Calculated properties

a-Te₃₉Ge₃₆S₂₅ | r²SCAN+rVV10 (remark: a learned potential made the glass; this method failed its lab check; its conductivities tend to be low) | κ at 300 K in the Allen-Feldman model 0.143 W/m-K | thermal diffusivity at 300 K 0.112 mm²/s
a-Al₂O₃–ZrO₂–SiO₂–MgO (35.1 mol% Al₂O₃, 27 mol% ZrO₂, 25.7 mol% SiO₂, 12.2 mol% MgO) | r²SCAN+rVV10 (remark: a learned potential made the glass; this method failed its lab check; its conductivities tend to be low) | κ at 300 K in the Allen-Feldman model 1.09 W/m-K | thermal diffusivity at 300 K 0.470 mm²/s
a-SiO₂–Al₂O₃–SrO (69.5 mol% SiO₂, 19.8 mol% Al₂O₃, 10.8 mol% SrO) | r²SCAN+rVV10 (remark: a learned potential made the glass; this method failed its lab check; its conductivities tend to be low) | κ at 300 K in the Allen-Feldman model 0.922 W/m-K | thermal diffusivity at 300 K 0.483 mm²/s
amorphous Si60La24Al16 oxide | r²SCAN+rVV10 (remark: a learned potential made the glass; this method failed its lab check; its conductivities tend to be low) | κ at 300 K in the Allen-Feldman model 0.728 W/m-K | thermal diffusivity at 300 K 0.382 mm²/s
a-Nb₂O₅–Ta₂O₅–TiO₂ (33.9 mol% Nb₂O₅, 23.6 mol% Ta₂O₅, 42.5 mol% TiO₂) | r²SCAN+rVV10 (remark: a learned potential made the glass; this method failed its lab check; its conductivities tend to be low) | κ at 300 K in the Allen-Feldman model 0.763 W/m-K | thermal diffusivity at 300 K 0.346 mm²/s
a-Sb₅₀Te₃₈Ga₁₂ | r²SCAN+rVV10 (remark: a learned potential made the glass; this method failed its lab check; its conductivities tend to be low) | κ at 300 K in the Allen-Feldman model 0.152 W/m-K | thermal diffusivity at 300 K 0.125 mm²/s
amorphous TiO2 | r²SCAN+rVV10 (remark: a learned potential made the glass; this method failed its lab check; its conductivities tend to be low) | κ at 300 K in the Allen-Feldman model 1.24 W/m-K | thermal diffusivity at 300 K 0.460 mm²/s
a-Zr₀.₇₃Hf₀.₂₇O₀.₈₂N₀.₇₉ | r²SCAN+rVV10 (remark: a learned potential made the glass; this method failed its lab check; its conductivities tend to be low) | κ at 300 K in the Allen-Feldman model 0.911 W/m-K | thermal diffusivity at 300 K 0.382 mm²/s
amorphous C59H41 at 1.718 g/cm³ | r²SCAN+rVV10 (remark: a learned potential made the glass; this method failed its lab check; its conductivities tend to be low) | κ at 300 K in the Allen-Feldman model 0.969 W/m-K | thermal diffusivity at 300 K 0.552 mm²/s
a-SiO₂-P₂O₅ (molar ratio 91.9:8.1) | r²SCAN+rVV10 (remark: a learned potential made the glass; the cells have voids; this method failed its lab check; its conductivities tend to be low) | κ at 300 K in the Allen-Feldman model 0.896 W/m-K | thermal diffusivity at 300 K 0.539 mm²/s
a-C₅₆B₃₅N₉ (2.720 g/cc) | r²SCAN+rVV10 (remark: a learned potential made the glass; this method failed its lab check; its conductivities tend to be low) | κ at 300 K in the Allen-Feldman model 1.96 W/m-K | thermal diffusivity at 300 K 0.855 mm²/s
amorphous Sb59Te41 | r²SCAN+rVV10 (remark: a learned potential made the glass; this method failed its lab check; its conductivities tend to be low) | κ at 300 K in the Allen-Feldman model 0.164 W/m-K | thermal diffusivity at 300 K 0.139 mm²/s